r2SCAN run on 4H-SiC (P63mc) with Ge on 2.08% of the C sites (1.0×10²¹ cm⁻³), periodic array of neutral dopants, site beside 4 Si (quasi-cubic), at the undoped r2SCAN lattice, site symmetry 3m (remark: not checked against measurements; another form is close in energy, and other methods may prefer it) finished: lattice strain along c if the cell were freed = 0.575 %, lattice strain perpendicular to c if the cell were freed = 0.555 %, linear lattice strain per dopant density = 5.57 Å³, calculated change in the band gap from the dopants' lattice strain alone = 0.000 eV